Computed values

Within transition-state theory on RPBE with r2SCAN+rVV10's prefactor, an isolated Ag adatom at the A-type step (square microfacet) of Al(111) (remark: the same calculation in r2SCAN+rVV10 missed its lab check on barriers) is found to have a k_edge per path for hopping along the step foot (T = 25 °C) of 3.7e+07 s⁻¹, a k_edge per path for hopping along the step foot (T = 100 °C) of 3.5e+08 s⁻¹, a k_edge per path for hopping along the step foot (T = 250 °C) of 4.7e+09 s⁻¹ and a k_edge per path for hopping along the step foot (T = 400 °C) of 2e+10 s⁻¹.
an isolated Sb adatom at the B-type step (triangular microfacet) on Ag(111) was studied in transition-state theory on RPBE with r2SCAN+rVV10's prefactor (remark: the same calculation in r2SCAN+rVV10 missed its lab check on barriers), where its k_edge per path for hopping along the step foot (T = 25 °C) equals 1.6e+06 s⁻¹, its k_edge per path for hopping along the step foot (T = 100 °C) equals 2.6e+07 s⁻¹, its k_edge per path for hopping along the step foot (T = 250 °C) equals 6.1e+08 s⁻¹ and its k_edge per path for hopping along the step foot (T = 400 °C) equals 3.5e+09 s⁻¹.